Q: What does r²SCAN give for Si₄TaTi (Amm2) (in the unit cell of ZrTiSi₄)?
A: The phonon-limited resistivity at 300 K is 46 μΩ cm.

Q: What does r²SCAN give for HfPt₄Si₂Y (P6̄m2) (in the unit cell of YHfPt₄Ga₂)?
A: The phonon-limited resistivity at 300 K is 14 μΩ cm.